Computed values

According to LDA, the ZnTi2N(001) surface (Cmcm) (thickness t = 6.2 Å) has a density of electronic states g(E) within roughly 0.2 eV on either side of the Fermi level of 0.725 states/eV per atom.
According to AM05, IrCrHf2 (P4/mmm) has a V/N of 16 A^3/atom.
At the PET-OMat-S (machine-learned potential) level, CoIr2Ru (Cm) (remark: without LO-TO splitting) shows a top zone-centre optical mode of 239 cm-1.
According to DD-r2SCANH, the Ag_Cu defect in AlInCu2Te4 (I-42m) (10% Ag-doped) (remark: doubtful: differences from other cells or methods may come from unequal k-meshes, smearings or other settings) has a theoretical largest energy gap near the Fermi level of 1.147 eV and a theoretical E_gap (HOMO-LUMO) of 1.147 eV.
According to PET-MAD-S 1.6 (machine-learned potential), the neutral V_Te defect (site 1 of 4) in MoWTi2Te8 (P-6m2) (vs. pure elements, 48 atoms/cell) (remark: doubtful: it includes the strain energy of another functional's geometry) has a formation energy of 1.4 eV.
At the r²SCAN level, the Zn2SnCs2Te4(010) surface (C2/m) (thickness t = 6.7 Å) shows a γ_surf of 0.3 J/m².
At the MACE-MPA-0 (machine-learned potential) level, ZnBaSe2 (P42/m) shows an incompressibility of 24 GPa.
At the SOGGA11 level, the F_O defect in Cu2La4O (I4/mmm) (1-in-5 replacement) (remark: doubtful: it includes the strain energy of another functional's geometry) shows a substitution energy E_sub of 0.5 eV.
According to r²SCAN, the Cu2La2CaO6(101) surface (I4/mmm) (thickness t = 11.1 Å) has a density of electronic states g(E) within roughly 0.2 eV on either side of the Fermi level of 0.249 states/eV per atom.
At the PET-OMat-S (machine-learned potential) level, the Pb_Ti defect in Al2Ti (C2/m) (1-in-18 replacement) shows a substitution energy E_sub of 3.6 eV.
According to r²SCAN, the neutral V_Ca defect in HfCa6S8 (Fm-3m) (30-atom host supercell) (remark: doubtful: the moment doesn't fit the electron count, so bands are partly filled on this k-mesh) has a net μ_spin per cell of 1.333 μ_B and a maximum spin magnetic moment on a single atom of 0.136 μ_B.
According to SCAN+rVV10, the neutral Na_Ir defect in IrBaNaH6 (F-43m) (vs. pure elements, 72 atoms/cell) (remark: doubtful: it includes the strain energy of another functional's geometry) has a formation energy of 8.3 eV.